SCAN predicts that the (110) surface plane of half-Heusler BiCoZr (4.4 Å thick layer) (remark: doubtful: it includes the strain energy of another functional's geometry) has a γ_surf of 1.55 J m-2.
WC predicts that the (10-10) surface plane of Ba2NbS6Ti (P-3m1) (5.8 Å thick layer) (remark: doubtful: it includes the strain energy of another functional's geometry) has a γ_surf of 0.35 J m-2.
In experiments on O2Si (phase not stated), the mean surface energy is 0.307 J/m² (silica). PBE predicts that the (110) surface plane of stishovite (O2Si) (P42/mnm) (11.8 Å thick layer) (remark: doubtful: it includes the strain energy of another functional's geometry) has a γ_surf of 1.00 J m-2.
MACE-MPA-0 (machine-learned potential) gives the (0001) surface plane of α-Ga2O3 (R-3c) (6.7 Å thick layer) a γ_surf of 0.90 J m-2.
LDA predicts that the (010) surface plane of INi2P (Cm) (5.6 Å thick layer) (remark: doubtful: it includes the strain energy of another functional's geometry) has a γ_surf of 0.93 J m-2.
SevenNet-0 (machine-learned potential) predicts that the (11-20) surface plane of ordered Mg0.5Hg0.5Se (R3m) (4.3 Å thick layer) has a γ_surf of 0.22 J m-2.
PET-OMAD-S (machine-learned potential) gives the (010) surface plane of Ga2InP3 (Imm2) (11.8 Å thick layer) a γ_surf of 0.83 J m-2.
RPBE gives the (001) surface plane of rutile O2V (P42/mnm) (7.1 Å thick layer) (remark: doubtful: it includes the strain energy of another functional's geometry) a γ_surf of 1.00 J m-2.
PBE gives the (100) surface plane of CaSn (Cmcm) (7.2 Å thick layer) a γ_surf of 0.77 J m-2.
PBE gives the (110) surface of rutile ZnF2 (P42/mnm) (6.8 Å film) a γ_surf of 0.33 J m-2.
r2SCAN gives the (001) surface of ZrTi4N5 (Immm) (7.6 Å film) (remark: doubtful: it includes the strain energy of another functional's geometry) a γ_surf of 2.94 J m-2.
PET-MAD-S 1.6 (machine-learned potential) predicts that the (100) surface plane of ordered TiSi0.5Sn0.5 (Pmn21) (3.8 Å thick layer) has a γ_surf of 1.35 J m-2.
SevenNet-0 (machine-learned potential) gives the (11-20) surface plane of B2NP (R3m) (8.7 Å thick layer) a γ_surf of 0.12 J m-2.
r2SCAN predicts that the (10-10) surface plane of α-Hf (8.2 Å thick layer) (remark: doubtful: it includes the strain energy of another functional's geometry) has a γ_surf of 2.08 J m-2.
PBE gives the (11-20) surface of NaNbO3 (R3c) (10.8 Å film) (remark: doubtful: it includes the strain energy of another functional's geometry) a γ_surf of 0.78 J m-2.
vdW-DF-cx gives the (111) surface of NiCu2 (Fm-3m) (15.9 Å film) (remark: doubtful: it includes the strain energy of another functional's geometry) a γ_surf of 1.33 J m-2.
r2SCAN gives the (0001) surface plane of beta-N4Sn3 (P63/m) (3.5 Å thick layer) (remark: doubtful: it includes the strain energy of another functional's geometry) a γ_surf of 0.95 J m-2.
In experiments on InP (F-43m), the surface energy is 0.86 J/m² (single crystal, (110) face, indentation bend fracture). PBE predicts that the (10-10) surface plane of wurtzite InP (P63mc) (7.1 Å thick layer) (remark: doubtful: it includes the strain energy of another functional's geometry) has a γ_surf of 0.48 J m-2.
SCAN predicts that the (11-20) surface plane of ordered In0.25Ga0.25Al0.5P (P3m1) (3.9 Å thick layer) (remark: doubtful: it includes the strain energy of another functional's geometry) has a γ_surf of 0.68 J m-2.
PBEsol gives the (010) surface plane of ordered Mg0.5Zn0.5O (Cmmm) (7.9 Å thick layer) (remark: doubtful: it includes the strain energy of another functional's geometry) a γ_surf of 3.31 J m-2.
PBE gives the (111) surface of L12 ScIn3 (Pm-3m) (10.3 Å film) (remark: doubtful: it includes the strain energy of another functional's geometry) a γ_surf of 0.48 J m-2.
SCAN predicts that the (11-20) surface plane of CGe2Si (P3m1) (7.2 Å thick layer) (remark: doubtful: it includes the strain energy of another functional's geometry) has a γ_surf of 0.80 J m-2.
PBE gives the (001) surface of W2MoSi6 (C222) (19.8 Å film) a γ_surf of 1.99 J m-2.
WC gives the (11-20) surface plane of ordered Cd0.5Zn0.5S (R3m) (6.0 Å thick layer) (remark: doubtful: it includes the strain energy of another functional's geometry) a γ_surf of 0.51 J m-2.